Calculated properties

## Fe2NiS4 [Fd-3m]
DFT-r2SCAN results
density: 4.75 g/cm³
energy above competing phases: 62 meV/atom
cohesive energy: 4.16 eV/atom
states at Fermi level: 0.39 per eV per atom